Calculated properties

Crystal & Space group & Case & Theory & Remark & Result \\
\hline
Al3BP3Sb & Amm2 & - & r²SCAN & - & unit cell dimension a 3.830 Å; cell length b 7.647 Å; lattice parameter c 10.95 Å \\
Y3Au2Ge4 & C2/m & - & r²SCAN & - & volume per atom 21 Å^3/atom \\
HfTa4C5 & I4/m & (001) slab, film 4.5 angstroms in thickness & r²SCAN & - & workfunction 3.1 eV \\
Ca3Au4Zn2In2 & P-3m1 & neutral Au interstitial, 33-atom cell & PBEsol & - & displacement d_max of the most displaced host atom 0.089 Å \\
HfZr3Sn2S4Se8 & Cm & - & r2SCAN+D3(BJ) & - & ΔEf -1.3 eV/atom \\
CoSn2 & I4/mcm & Ir incorporated on the Co sublattice, 1 out of 8 & r2SCAN+rVV10 & - & energy of substitution -0.8 eV \\
TaSi2 & P3212 & Be incorporated on the Si sublattice, 1 out of 18 & HISS & - & electronic density of states near the Fermi level (within about 0.4 eV) 0.217 states/eV per atom \\
Pd7SiAl8 & Cmmm & middle pair & r²SCAN & doubtful & binding energy Eb of the defect pair (negative for attraction) 0.540 eV \\